Computed values

## BaSrHgSb2 (Cmc21, No. 36)
hybrid DFT (HSE06) results
computed bandgap: 0.6 eV

## Cs2NbCl4F2 (I4/mmm)
r²SCAN+rVV10 shifted to the HSE06 gap results
index of refraction at 589 nm for light polarized perpendicular to the c-axis: 1.74
nc(589 nm): 1.66

## Co2CrGe (Fm-3m)
DFT (r2SCAN) results
bare plasma frequency ωpl: 3.30 eV
rms band velocity at the Fermi level: 3.10 ×10⁵ m/s
ρλ: 15.8 ×10⁻¹⁶ Ω m²
spin polarization of the current: 100 %

## Sr3PdIn3Ge2 (P-62m, No. 189)
DFT (r2SCAN) results
ΔHf: -0.7 eV per atom

## ScZr3Co2 (Pmc21, No. 26)
DFT (r2SCAN) results
average Bader volume of Sc: 12.4 Å^3
average Bader volume of Zr: 18.6 Å^3
average Bader volume of Co: 23.1 Å^3

## TlCrO4Br (C2/m, No. 12)
DFT (r2SCAN) results
Br-site Vzz: -37.2 ×10²¹ V/m²
(Vxx − Vyy)/Vzz at the Br site: 0.45
magnitude of CQ(Br): 277 MHz
highest zero-field quadrupole resonance frequency of the Br nuclei: 143 MHz

## Ca3Y3AgS8 (R-3m, No. 166)
DFT (r2SCAN) results
electron eff. mass (ab plane): 0.50 m0
effective mass of electrons along the crystallographic c axis: 0.52 m0

## AgHfCl6 (C2/m, No. 12)
r²SCAN+rVV10 results
V/N: 27 Å3/atom

## Cr3Mn2Ga2 (R-3m, No. 166)
DFT (r2SCAN) results
density of states at the Fermi level: 0.44 per eV per atom

## CsNbOBr4 (C2, No. 5)
r²SCAN+rVV10 results
4p orbital population per Br atom (occupied states): 5.4
barycentre of the filled part of the Br 4p band referenced to the valence band edge Ev: -1.31 eV

## Hf5C4N (Immm, No. 71)
DFT (r2SCAN) results
resistivity–mean free path product along the worst axis: 26.6 ×10⁻¹⁶ Ω m²

## Nb2Co2AlBi (I-42d)
DFT (r2SCAN) results
electron density-of-states effective mass: 1.2 m0
effective conduction band density of states (300 K): 3.3e+19 per cm³
E_CB2 − E_CB1: 0.00 eV
mh*: 0.98 m0
m*_DOS,h: 1.7 m0
effective valence band density of states (300 K): 5.4e+19 per cm³

## Ce2HoYN4 (P2/m, No. 10)
DFT (r2SCAN) results
net magnetic moment excluding Ho 4f moments: 0.00 μB per formula unit

## Li4GaTaO6 (C2, No. 5)
r²SCAN + SOC results
magnitude of the valence-band spin splitting: 17 meV
energy separation of the spin-split conduction bands: 5 meV
coefficient α of the linear-in-k spin splitting in the conduction band: 0.16 eV Å

## La2ZrAu3Al4 (P-4m2, No. 115)
DFT (r2SCAN) results
bare plasma frequency ωpl: 3.03 eV
rms band velocity at the Fermi level: 3.77 ×10⁵ m/s
ρλ: 22.5 ×10⁻¹⁶ Ω m²
min. plasma freq.: 1.45 eV
maximum plasma frequency: 3.57 eV
electrical resistivity times electron mean free path (ρ·λ) for transport along the best axis: 16.7 ×10⁻¹⁶ Ω m²

## Pb3Fe2(PO4)4 (P21/c, No. 14)
r²SCAN+U results
b-axis hole effective mass: 5.5 m0
mh at 11° to the (001) plane normal: 6.1 m0
mh at 11° to [100]: 14 m0